Simulation summary

amorphous Si3N4 with 4.3 F and 4.3 NH per nm², etch step (*N)2(*NH)SiF + HF(g) + HF(g) → (*N)(*NH)SiF2 + *NH + HF(g) (HF breaking the Si-N back bond (to *N), with a second HF as the proton's relay), at the Si that starts bonded to F at 1.59, N at 1.69, N at 1.80 and N at 1.84 Å, whose 1.80 Å bond breaks, 1.16 nm² cell / HSE06-D3(BJ)//r2SCAN+rVV10 (remark: not checked against measurements; one patch of a glass that a learned potential made; one site of one small amorphous model; the surface is metastable, as it has a lower form) / co-adsorption energy of both molecules before reaction (negative if bound) -1.07 eV / reaction energy (from the separated reactants to the separated products, at the best site found) -2.18 eV